DFT results

[MS-PBEl] ZrGa2-type Al₂Ti, point defect Cu_Al (site 3 of 3), 1 in 24 (remark: doubtful: it includes the strain energy of another functional's geometry): energy of substitution = 0.35 eV
[rVV10] SrBi2O4 (space group C2/m), Br substituting for O (site 3 of 4), 1 in 16: energy of substitution = 2.15 eV
[DFT (PBEsol)] NiPt₂Fe₆Mn (space group P4mm) (remark: doubtful): bulk modulus B0 = 212 GPa
[DFT (PBEsol)] PbSrSe₂ (space group R3̄m): bulk modulus B0 = 49 GPa
[DFT (PBEsol)] ordered Sr₃In₀.₅Al₀.₅ (space group I4/mmm), (100) slab, 14.3 Å film: work function = 2.74 eV
[r2SCAN+D3(BJ)] alpha-W₂La₂O₉, point defect Te_W (6-fold site), 1 in 4: computed widest DOS gap near the Fermi level EF = 3.429 eV, computed energy separation between the highest filled and lowest empty states = 3.429 eV
[r2SCAN+D3(BJ)] bismuth(III) telluride, point defect V_Bi⁰ (6-fold site) in a sheet, 30-atom cell (remark: doubtful): work function = 4.05 eV
[SG4] ScHf2ZrN4 (space group P2/m), neutral Hf vacancy (site 1 of 2), 32-atom cell: electronic density of states near the Fermi level (within about 0.4 eV) = 0.235 states/eV per atom
[HSE06 hybrid DFT] Ti2GeO6 (space group P42/mnm), (001) surface, 17.6 Å film: VBM depth below vacuum = 6.91 eV
[HSE06 hybrid DFT] WMoCuAl9 (space group P312): electronic density of states near the Fermi level (within about 0.4 eV) = 0.400 states/eV per atom
[BEEF-vdW] Ni₃Pt₃TiHf (space group Fmmm) (remark: doubtful: it includes the strain energy of another functional's geometry): E_form = -0.73 eV/atom
[DFT-LDA] SnGe₄Si (space group Cm), point defect Ge_Sn⁰ (next to 2 Ge and 2 Si), 36-atom cell, from the pure elements: ΔEf = -0.14 eV
[MVS] RuCl₂Br (space group Cc), point defect V_Ru⁰, 32-atom cell: electronic density of states near the Fermi level (within about 0.4 eV) = 0.771 states/eV per atom
[PET-OMAD-S (machine-learned potential)] BiPd₈Pt₂ (space group C2/m): E_form = -0.12 eV/atom
[HSE06 hybrid DFT] MoFr₂OCl₅ (space group I4mm), point defect Moᵢ⁰, 36-atom cell (remark: doubtful: the moment doesn't fit the electron count, so bands are partly filled on this k-mesh): computed widest DOS gap near the Fermi level EF = 1.214 eV, computed energy separation between the highest filled and lowest empty states = 0.000 eV, net spin magnetic moment per cell = 5.5 μB, max. atomic spin moment ms = 2.096 μB
[HSE06 hybrid DFT] Pt11Al5 (space group P2/m), Pd substituting for Pt (site 1 of 7), 1 in 22: electronic density of states near the Fermi level (within about 0.4 eV) = 0.289 states/eV per atom
[PET-OMat-S (machine-learned potential)] VNiCo₄S₈ (space group R3m), point defect Vac_S⁰ (next to 4 Co), 28-atom cell, from the pure elements: ΔEf = 2.38 eV
[DFT (PBEsol)] NbRh (space group P4/mmm), In substituting for Nb, 1 in 16: electronic density of states near the Fermi level (within about 0.4 eV) = 0.815 states/eV per atom
[DFT-LDA] ordered Ga₀.₆Al₀.₄P (space group Imm2), (100) slab, 3.9 Å film: EA = 3.96 eV
[r2SCAN meta-GGA] Ni₅Ir (space group Cm): magnetization M = 0.71 μ_B/atom
[r2SCAN meta-GGA] WHf₂Si₂ (space group P4/mbm), (100) slab, 6.6 Å film: electronic density of states near the Fermi level (within about 0.2 eV) = 0.850 states/eV per atom
[r2SCAN+SOC] fluorite-type In₂Au, point defect Ti_Au, 1 in 8: electronic density of states near the Fermi level (within about 0.4 eV) = 0.409 states/eV per atom
[r2SCAN meta-GGA] In₃ZnSr₄ (space group P4/mmm), (110) slab, 13.9 Å film: electronic density of states near the Fermi level (within about 0.2 eV) = 0.729 states/eV per atom
[r2SCAN meta-GGA] Zr6Ga2Al, (10-10) film, about 13 Å thick (on the ordered crystal's own axes), with Zn for the outermost Ga: electronic density of states near the Fermi level (within about 0.2 eV) = 1.400 states/eV per atom
[PET-OMat-S (machine-learned potential)] Zn₆Pd₅ (space group C2/m): lowest Γ-point phonon frequency excluding acoustic modes (imaginary reported as negative) = 53.30 cm-1
[MGGAC] TaHfGe (space group P4/nmm), (001) slab, 7.4 Å film: computed bandgap = 0.00 eV
[PBEsol+DMFT] Nb₂S₉ (space group P1̄), point defect Te_S (site 5 of 9), 5.56% Te: largest long-lived d-shell local moment in the paramagnetic state = 0.043 μB, max. d-shell μ_inst = 1.643 μB
[DFT (PBEsol)] Cu₅As₂O₁₀ (space group P1̄), point defect V_Cu⁰ (site 3 of 3), 34-atom cell (remark: doubtful: the moment doesn't fit the electron count, so bands are partly filled on this k-mesh): electronic density of states near the Fermi level (within about 0.4 eV) = 0.386 states/eV per atom, degree of spin polarisation around EF = -1.26 %, net spin magnetic moment per cell = 2.861 μB, max. atomic spin moment ms = 0.528 μB
[rVV10] Re2SSeTe2 (space group P-1): E_form = -0.25 eV/atom
[r2SCAN meta-GGA] Sc₂SiS (space group R3̄m), (112̄0) slab, 3.7 Å film: VBM depth below vacuum = 4.39 eV
[PET-MAD-S 1.6+D3(BJ) (machine-learned potential)] Ga₅N₂P₂As (space group Imm2): E_form = -0.37 eV/atom
[DFT-LDA] Cu3Au-type Ir₃Ti, (111) slab, 6.6 Å film (remark: doubtful: it includes the strain energy of another functional's geometry): surface energy per unit area = 3.00 J m-2